[PBEsol] Sr₅Ge₃O₈ in No. 107: V/N = 14.8 Å^3/atom
[PBEsol] Zn₂AuAl in No. 123: ρ = 9.602 g/cm3, average nearest-neighbor distance ⟨dNN⟩ = 2.775 Å, a-axis length = 2.801 Å, unit-cell parameter c = 7.819 Å, mean bond length between the Zn site and its 12 nearest neighbours = 2.789 Å
[r2SCAN] Ti₂Ta₂W₂C₃ in No. 12: E_form = -0.60 eV/atom
[mTASK] monoclinic CdSiO₃, +2% axial strain in the [010] direction: conduction-band effective mass = 0.42 m_0
[HSE06] Mg₃Hg₄Se₂Te₅ in No. 160, external pressure of 2 GPa: calculated band gap = 0.66 eV
[LDA] Bi2S2Se in Immm: E_form = -0.37 eV/atom
[MACE-MPA-0 (machine-learned potential)] Mg2GeSiO6 in Cc, +1.2% uniaxial strain along [001]: V/N = 11.1 Å^3/atom
[r2SCAN+rVV10] Nb₂Sn₃SSe₉ in No. 156: E_form = -0.62 eV/atom
[MACE-MPA-0 (machine-learned potential)] NiAs-type ScTe, -0.8% axial strain in the [11-20] direction: V/N = 25.5 Å^3/atom
[PET-OMat-S (machine-learned potential)] Cu₅WSi₄ in No. 123: E_form = 0.26 eV/atom
[AM05] TaAu6Ni in P4/mmm (remark: doubtful: it includes the strain energy of another functional's geometry): E_form = 0.14 eV/atom
[r2SCAN] Ba₃Cu₆SiGe₂ in No. 12, +2.25% (001) biaxial strain: a-axis length = 7.474 Å, lattice constant b = 12.94 Å, unit-cell parameter c = 6.123 Å, ρ = 5.932 g/cm3, average nearest-neighbor distance ⟨dNN⟩ = 2.644 Å, shortest Ba–neighbor distance in the first coordination shell = 3.122 Å